First-principles data

Calculations on Ba3InS4Cl (I4/mcm) (on the r2SCAN+rVV10 structure) with r²SCANh yield a theoretical band gap of 3.91 eV.

Calculations on Ti4Ni2O (Fd-3m) with vdW-DF2 yield an isotropic shear modulus of 61.9 GPa, an isotropic Young's modulus of 163 GPa, an isotropic Poisson's ratio of 0.320, an elastic constant C11 of 236 GPa, an elastic constant C12 of 109 GPa and an elastic constant C13 of 109 GPa. Experimentally, Ti4Ni2O (phase not stated) has a Young's modulus of 261.9 GPa (reaction phase in brazed joint, nanoindentation).